First-principles data

* MgHgS2 (space group I-42d), (100) surface plane: r²SCAN+rVV10 (remark: perhaps lowered by a distortion) surface energy per unit area 0.62 J/m²
* GaSi3C3N (space group Pm), (010) surface plane: r2SCAN (remark: may be polar) surface energy per unit area 2.82 J/m²
* HgAu4Ge2S7 (space group Cc), (110) surface plane: r2SCAN (remark: perhaps lowered by a distortion) surface energy per unit area 0.17 J/m²
* HfZr3 (space group P63/mmc), (10-12) surface plane: r2SCAN surface energy per unit area 1.92 J/m²
* Sc2CuGa8 (space group P4/mmm), (001) surface plane: r2SCAN surface energy per unit area 1.06 J/m²
* HfZr2Rh3 (space group Cmcm), (201) surface: r²SCAN+rVV10 surface energy per unit area 2.21 J/m²
* Sc4Bi3Te (space group Pm-3m), (100) surface plane: r2SCAN surface energy per unit area 0.48 J/m²
* löllingite (FeAs2), (001) surface plane, spin polarisation off: r2SCAN surface energy per unit area 1.58 J/m²
* MnAm2N3 (space group Immm), (101) surface plane: r2SCAN surface energy per unit area 1.46 J/m²
* Ti7Ta8CoC16 (space group P-1), (013) surface plane, spin polarisation off: r2SCAN surface energy per unit area 1.66 J/m²
* Hf4BN2 (space group Cmcm), (012) surface: PBEsol surface energy per unit area 2.25 J/m²
* ThTaN3 (space group Pnma), (011) surface plane: r2SCAN surface energy per unit area 1.07 J/m²